Simulation summary

The 12 O atoms (those within 4 Å of the defect) at an O vacancy (charge +2; the missing O was bonded to 3 In and 1 Zn; nearest metals In at 2.3 Å, In at 2.4 Å, In at 2.7 Å, Zn at 2.8 Å and Zn at 3.2 Å) in amorphous In-Zn oxide (In:Zn = 1:5) was studied in r2SCAN meta-GGA (remark: not checked against measurements; a learned potential made the glass; without the cell's charged background, about 0.2 eV higher per unit of positive charge), where its mean initial-state O 1s binding-energy shift (relative to the same atoms without the defect) equals 0.22 eV. The 14 O atoms (those within 4 Å of the defect) at an O vacancy (charge +2; the missing O was bonded to 1 In and 3 Zn; nearest metals Zn at 2.1 Å, Zn at 2.1 Å, In at 2.5 Å, Zn at 2.8 Å and In at 3.3 Å) in amorphous ternary oxide containing indium and zinc in a mole ratio of 1 to 3 was studied in r2SCAN meta-GGA (remark: not checked against measurements; a learned potential made the glass; without the cell's charged background, about 0.2 eV higher per unit of positive charge), where its mean initial-state O 1s binding-energy shift (relative to the same atoms without the defect) equals 0.10 eV. The 12 O atoms (those within 4 Å of the defect) at an O vacancy holding one H (charge +1; as H on metal; the missing O was bonded to 1 In and 3 Zn; nearest metals Zn at 1.9 Å, Zn at 2.0 Å, In at 2.3 Å, Zn at 2.6 Å and Zn at 3.4 Å) in amorphous In-Zn oxide (In:Zn = 1:2) was studied in r2SCAN meta-GGA (remark: not checked against measurements; a learned potential made the glass; without the cell's charged background, about 0.2 eV higher per unit of positive charge), where its mean initial-state O 1s binding-energy shift (relative to the same atoms without the defect) equals 0.02 eV. The 10 O atoms (those within 4 Å of the defect) at interstitial H (charge -1; as H on metal; nearest metals Zn at 1.6 Å, In at 2.6 Å, Zn at 2.7 Å, Ga at 3.1 Å and Zn at 3.1 Å) in a-In–Ga–Zn–O with cation ratio In:Ga:Zn = 5:1:6 was studied in r2SCAN meta-GGA (remark: not checked against measurements; a learned potential made the glass; usually not the lowest form at this charge; includes a lasting rearrangement of the glass; without the cell's charged background, about 0.2 eV higher per unit of positive charge), where its mean initial-state O 1s binding-energy shift (relative to the same atoms without the defect) equals 0.09 eV.